First-principles data

monoclinic indium(II) telluride (space group C2/m, no. 12); r²SCAN+rVV10; effective mass of electrons in the layer plane 0.14 m₀; conduction-band density-of-states effective mass 0.14 m₀; conduction-band effective DOS at 300 K 1.4e+18 per cm³; energy separation to the next conduction band 1.50 eV; mh* 0.25 m₀; effective hole mass in the layer plane 0.21 m₀ [experiment: InTe (tetragonal, I4/mcm): hole mass = 0.26 m_e]
monoclinic CmSbBr6 (space group C2, no. 5); r²SCAN+rVV10; effective mass of electrons in the layer plane 39 m₀; conduction-band density-of-states effective mass 15 m₀; conduction-band effective DOS at 300 K 1.5e+21 per cm³; energy distance to the next-lowest conduction band with the same spin orientation 0.00 eV; spin splitting between the conduction band edges 0.35 eV; mh* 2.0 m₀